DFT-PBE gives TiZrO4 (001) (space group P21) (5.1 Å thick film) an ionization energy of 4.5 eV.

PBEsol+D3 gives Mg3P2 (11-20) (space group P-3m1) (12.4 Å thick film) an ionization energy of 4.2 eV.

DFT-PBE gives In4P2AsSb (010) (space group Cm) (10.7 Å thick film) an ionization energy of 4.8 eV.

PBE+D3(BJ) gives a freestanding sheet of Sb2S3 (space group Pnma) (1 layer thick) an ionization energy of 5.4 eV.